We ran r2SCAN+U on Na3FePtO5 (C2/m) and found that its calculated density is 5.98 g/cm^3 and its E_compound − E_competing phases is 54 meV per atom.
When CeCdF6 (P2_1/m) is calculated with r²SCAN, the calculated density is 5.97 g/cm^3, the E_compound − E_competing phases is -6 meV per atom and the cohesive energy per atom is 4.72 eV per atom.
Experiment gives NaMnO2 (β, Pmmn) a density of 4.2 g/cm³. We ran r²SCAN on alpha-NaMnO2 (C2/m) and found that its calculated density is 4.25 g/cm^3, its E_compound − E_competing phases is -59 meV per atom and its cohesive energy per atom is 4.57 eV per atom.
When BaLa2O4 (Pnma) is calculated with r2SCAN+rVV10, the calculated density is 6.45 g/cm^3, the E_compound − E_competing phases is -12 meV per atom and the cohesive energy per atom is 6.65 eV per atom.
We ran PBE on Cs2NiAs2 (Cmcm) and found that its calculated density is 4.71 g/cm^3, its E_compound − E_competing phases is -29 meV per atom and its cohesive energy per atom is 2.85 eV per atom.
In the lab, MnSb (NiAs type, P63/mmc) shows a density of 6.86 g/cm³. We ran r²SCAN on zinc-blende MnSb and found that its calculated density is 4.92 g/cm^3, its cohesive energy per atom is 2.80 eV per atom and its density of states at the Fermi energy is 0.364 per eV per atom.
When KHg2AlTe4 (I-42d) is calculated with PBE, the calculated density is 4.95 g/cm^3, the E_compound − E_competing phases is 35 meV per atom and the cohesive energy per atom is 2.24 eV per atom.
In experiments on VOF (rutile, P42/mnm), the density is 4.41 g/cm³ (X-ray density, X-ray cell). We ran PBE on VOF (P21/c) and found that its calculated density is 4.25 g/cm^3, its E_compound − E_competing phases is 1 meV per atom, its cohesive energy per atom is 5.76 eV per atom and its density of states at the Fermi energy is 0.56 per eV per atom.
When Ba2VWO6 (P1) is calculated with r2SCAN+U, the calculated density is 7.36 g/cm^3 and the E_compound − E_competing phases is 57 meV per atom.
When Li2TaN2 (P-3m1) is calculated with r²SCAN, the calculated density is 8.02 g/cm^3, the cohesive energy per atom is 5.14 eV per atom and the density of states at the Fermi energy is 0.222 per eV per atom.
We ran PBE on LaAuCd (P-62m) and found that its calculated density is 9.66 g/cm^3, its E_compound − E_competing phases is -37 meV per atom, its cohesive energy per atom is 3.36 eV per atom and its density of states at the Fermi energy is 0.89 per eV per atom.
When HfN (Fm-3m) is measured, the density is 14 g/cm³ (theoretical density). When HfN (cubic, Fm-3m) is measured, the cohesive energy is 7.57 eV per atom (atomization energy from thermochemical data at 298 K). When HfN (P6_3/mmc) is calculated with r²SCAN, the calculated density is 13.76 g/cm^3, the cohesive energy per atom is 7.44 eV per atom and the density of states at the Fermi energy is 0.22 per eV per atom.
We ran r2SCAN+U on KAgCrO4 (Imma) and found that its calculated density is 3.98 g/cm^3 and its E_compound − E_competing phases is 67 meV per atom.
When Be(BF4)F (P212121) is calculated with r²SCAN, the calculated density is 2.01 g/cm^3, the E_compound − E_competing phases is 16 meV per atom and the cohesive energy per atom is 5.25 eV per atom.
When NaCuNiF6 (P-31c) is calculated with r2SCAN+U, the calculated density is 4.31 g/cm^3 and the E_compound − E_competing phases is 31 meV per atom.
Measurements on CuAlSe2 (I-42d) find a density of 4.7 g/cm³ (chalcopyrite). When chalcopyrite CuAlSe2 is calculated with r2SCAN+rVV10, the calculated density is 4.83 g/cm^3, the E_compound − E_competing phases is -35 meV per atom and the cohesive energy per atom is 4.06 eV per atom.
We ran r²SCAN on LuScPt2In (P4/mbm) (no spin) and found that its calculated density is 12.09 g/cm^3, its cohesive energy per atom is 5.58 eV per atom and its density of states at the Fermi energy is 0.552 per eV per atom.
We ran PBE on Zr3Pd (Pm-3n) and found that its calculated density is 7.65 g/cm^3, its E_compound − E_competing phases is 57 meV per atom, its cohesive energy per atom is 5.89 eV per atom and its density of states at the Fermi energy is 1.40 per eV per atom.
When RbF3 (R-3m) is calculated with r²SCAN, the calculated density is 3.59 g/cm^3, the E_compound − E_competing phases is -18 meV per atom and the cohesive energy per atom is 2.41 eV per atom.
In experiments on Pb(SeO3)2 (monoclinic), the density is 5.461 g/cm³ (X-ray diffraction). We ran r2SCAN+rVV10 on Pb(SeO3)2 (P-3) and found that its calculated density is 5.65 g/cm^3, its E_compound − E_competing phases is 136 meV per atom and its cohesive energy per atom is 3.68 eV per atom.
Measurements on Na2UF6 (α, cubic fluorite, Fm-3m) find a density of 5.08 g/cm³ (X-ray diffraction). We ran r2SCAN+U on Na2UF6 (P4/nmm) and found that its calculated density is 5.38 g/cm^3 and its E_compound − E_competing phases is 74 meV per atom.
We ran r²SCAN on LiAuF6 (P6_3/m) and found that its calculated density is 5.26 g/cm^3, its E_compound − E_competing phases is 27 meV per atom and its cohesive energy per atom is 2.89 eV per atom.
We ran PBE on Bi2GeO5 (Cmc2_1) and found that its calculated density is 7.77 g/cm^3, its E_compound − E_competing phases is 10 meV per atom and its cohesive energy per atom is 4.45 eV per atom.
When YFeSi (P4/nmm) is calculated with PBEsol, the calculated density is 5.59 g/cm^3 and the density of states at the Fermi energy is 0.93 per eV per atom.
When Li4PtSn3 (R-3m) is calculated with r²SCAN, the calculated density is 6.71 g/cm^3, the cohesive energy per atom is 3.13 eV per atom and the density of states at the Fermi energy is 0.40 per eV per atom.
When Mn2Al2O5(OH)3 (Pm) is calculated with r2SCAN+rVV10, the calculated density is 4.19 g/cm^3, the E_compound − E_competing phases is 31 meV per atom and the cohesive energy per atom is 5.16 eV per atom.
When Ni(OH)2 (β, P-3m1) is measured, the density is 3.97 g/cm³. We ran r2SCAN+rVV10 on Ni(OH)2 (Cm) and found that its calculated density is 4.20 g/cm^3, its E_compound − E_competing phases is -9 meV per atom and its cohesive energy per atom is 4.19 eV per atom.
We ran PBE on Ba3GeO (Pnma) and found that its calculated density is 5.28 g/cm^3, its E_compound − E_competing phases is -20 meV per atom and its cohesive energy per atom is 3.84 eV per atom.
We ran r²SCAN on Sr2Pt2Cd (Immm) and found that its calculated density is 9.04 g/cm^3, its E_compound − E_competing phases is 1 meV per atom, its cohesive energy per atom is 4.02 eV per atom and its density of states at the Fermi energy is 0.45 per eV per atom.
When KAgV2O6 (C2/c) is calculated with r2SCAN+U, the calculated density is 3.81 g/cm^3 and the E_compound − E_competing phases is -8 meV per atom.
We ran r²SCAN on La2O2(SeO3) (Cmc2_1) and found that its calculated density is 5.62 g/cm^3 and its cohesive energy per atom is 5.82 eV per atom.
We ran r²SCAN on CrFe2Co2B5 (P21/m) and found that its calculated density is 7.01 g/cm^3, its E_compound − E_competing phases is 25 meV per atom, its cohesive energy per atom is 5.60 eV per atom and its density of states at the Fermi energy is 0.32 per eV per atom.